- (0001)-oriented β-Si3N4 with surface concentrations of 6.0 × 10¹⁴ OH/cm² and 6.0 × 10¹⁴ NH/cm², N atom (in C11H24N3Zr; bonded to 2 C and Zr; N-C 1.45 Å, N-Zr 2.06 Å) of reacted ZrCp(NMe2)3 (turned into C11H24N3Zr (with H from the slab, on O)), θ = 0.67 nm⁻²: r2SCAN on r2SCAN+rVV10 geometries (remark: the surface is metastable, as it has a lower form; other products may be lower) Bader charge on N in the ground state -1.27 e, N Bader charge (core-hole state, incl. hole charge) -1.20 e, Bader electrons gained by the adsorbate upon core-hole creation (overestimates the charge transfer) 0.09
- clean AlN(10-10) slab, N atom (in C4H12N2Sn; bonded to 2 C and Sn, and to Al of the surface) of reacted Sn(NMe2)4 (split into C4H12N2Sn (on Al and N), C2H6N (on Al and N) and C2H6N (on Al)), θ = 0.59 nm⁻²: r2SCAN on r2SCAN+rVV10 geometries (remark: other products may be lower) Bader charge on N in the ground state -1.39 e, N Bader charge (core-hole state, incl. hole charge) -1.28 e, Bader electrons gained by the adsorbate upon core-hole creation (overestimates the charge transfer) 0.19
- hydroxylated monoclinic HfO2(001), with 7.6 bridging OH per nm², N atom (in C7H11HfN; bonded to 2 C and Hf, and to Hf of the surface) of the adsorbed product of the step O-H* + O-Hf(C5H5)(NMe2)2* → (O)2Hf(C5H5)(NMe2)* + HNMe2 (earlier: HfCp(NMe2)3 binds at O-H and loses NMe2 as HNMe2), coverage 0.95 per nm²: r2SCAN on r2SCAN+rVV10 geometries (remark: the product may have lower forms) Bader charge on N in the ground state -1.29 e, N Bader charge (core-hole state, incl. hole charge) -1.21 e, Bader electrons gained by the adsorbate upon core-hole creation (overestimates the charge transfer) 0.24
- zinc-blende BN, C–Si complex (C_B–Si_B), charge 0, atom: N with 1 C at 1.53 Å, 2 B at 1.53 Å and 1 Si at 1.70 Å, 1.5 Å from the defect: DFT-r2SCAN ground-state Bader charge of N -1.88 e, change in N Bader charge relative to the perfect crystal 0.31 e
- wurtzite GaN in P63mc, In–F complex (In_Ga–F_i), in the q = -1 charge state: DFT-r2SCAN 2-atom average of the N net atomic charge (Bader) at 1.9 Å from the defect center -1.57 e, 2-atom average of the Ga net atomic charge (Bader) at 2.3 Å from the defect center 1.69 e, Bader partial charge q on one nitrogen atom lying 2.6 Å from the defect center -1.61 e, 2-atom average of the Ga net atomic charge (Bader) at 2.6 Å from the defect center 1.61 e, 2-atom average of the N net atomic charge (Bader) at 2.9 Å from the defect center -1.60 e, Bader partial charge q on one nitrogen atom lying 3.1 Å from the defect center -1.61 e
- TiN(001)/a-SiO2/TiN(001) stack with 1.7 extra O atoms per nm², N atom (bonded to 5 Ti at 2.04 to 2.22 Å; 3.7 Å from the defect's centre; in the electrode's outer plane) at La on Si's site (2.9 Å into the amorphous SiO2 from the electrode's outer plane) in a stack: DFT-r2SCAN (remark: one small model of the interface; atoms move off their sites) Bader charge on N in the ground state -1.71 e
- bare hexagonal La2O3(0001) surface, N atom (bonded to H and 2 Si, and to La of the surface) of intact adsorbed SiMe3(NHSiMe3), θ = 0.83 nm⁻²: r2SCAN on r2SCAN+rVV10 geometries (remark: a little less sure, as it converged slowly) N Bader charge (core-hole state, incl. hole charge) -1.57 e, Bader electrons gained by the adsorbate upon core-hole creation (overestimates the charge transfer) 0.11
- 4H-SiC, Ti–N complex (Ti_Si–N_i), 4H polytype, charge -1, on the Si site with 4 C at 1.88 to 1.89 Å and the C site with 4 Si at 1.88 to 1.90 Å, atom: N with 1 C at 1.38 Å, 1 Si at 1.63 Å and 1 Ti at 1.83 Å, part of the defect: DFT-r2SCAN ground-state Bader charge of N -1.71 e
- bare monoclinic ZrO2(-111), N atom (bonded to 2 C and Ta, and to Zr of the surface; one of 2 alike) of intact adsorbed Ta(NMe2)5, coverage 0.75 per nm²: r2SCAN on r2SCAN+rVV10 geometries (remark: partly dissociated, with a bond stretched by over 18%) Bader charge on N in the ground state -1.26 e, N Bader charge (core-hole state, incl. hole charge) -1.19 e, Bader electrons gained by the adsorbate upon core-hole creation (overestimates the charge transfer) 0.20, spread of the N 1s initial-state shifts across like atoms (highest minus lowest) 0.17 eV
- bare (100)-oriented germanium surface with asymmetric dimers in a primitive (2×2) pattern, N atom (in C6H18N3Ti; bonded to 2 C and Ti, and to Ge of the surface) of the adsorbed product of the step Ti(NMe2)4 → Ti(NMe2)3* + NMe2*, θ = 0.78 nm⁻²: r2SCAN on r2SCAN+rVV10 geometries (remark: the product may have lower forms) Bader charge on N in the ground state -1.29 e, N Bader charge (core-hole state, incl. hole charge) -1.23 e, Bader electrons gained by the adsorbate upon core-hole creation (overestimates the charge transfer) 0.37
- (111) surface of TiN with a full NH overlayer where the next nitrogen layer would lie, N atom (in C7H13N2Ti; bonded to 2 C and Ti; accepting an H bond from N) of the adsorbed product of the step N-Ti(C5H5)(NMe2)2* + NH3 → N-Ti(C5H5)(NH2)(NMe2)* + HNMe2 (earlier: TiCp(NMe2)3 binds at N-H and loses NMe2 as HNMe2), θ = 1.08 nm⁻²: r2SCAN on r2SCAN+rVV10 geometries (remark: an idealized termination; the product may have lower forms; the hole is probably overscreened in this small cell) N Bader charge (core-hole state, incl. hole charge) -1.18 e, Bader electrons gained by the adsorbate upon core-hole creation (overestimates the charge transfer) 0.60
- O(2×2)/Ru(0001) surface with hcp-site O at 1/4 ML coverage, N atom (bonded to 2 C and Hf; one of 2 alike) of intact adsorbed Hf(NEtMe)4, θ = 0.57 nm⁻²: r2SCAN on r2SCAN+rVV10 geometries Bader charge on N in the ground state -1.31 e, N Bader charge (core-hole state, incl. hole charge) -1.20 e, Bader electrons gained by the adsorbate upon core-hole creation (overestimates the charge transfer) 0.49, spread of the N 1s initial-state shifts across like atoms (highest minus lowest) 0.29 eV
- clean (110) surface of tantalum, N atom (in N2; bonded to N, and to 3 Ta of the surface; one of 2 alike) of reacted N2O (split into N2 (on Ta) and O (on Ta)), θ = 0.81 nm⁻²: r2SCAN on r2SCAN+rVV10 geometries (remark: other products may be lower) Bader charge on N in the ground state -0.93 e, N Bader charge (core-hole state, incl. hole charge) -0.91 e, Bader electrons gained by the adsorbate upon core-hole creation (overestimates the charge transfer) 0.81, spread of the N 1s initial-state shifts across like atoms (highest minus lowest) 0.08 eV
- cubic ZnS in F-43m, N_S at the (111) intrinsic stacking fault, in the q = -1 charge state: DFT-r2SCAN net atomic charge of N from Bader analysis, site nearest the fault plane -1.50 e, nearest-neighbour distance of N at the site closest to the fault plane 1.953 Å, net atomic charge of N from Bader analysis, far from the fault -1.49 e, shortest interatomic distance to N at a site far from the fault 1.952 Å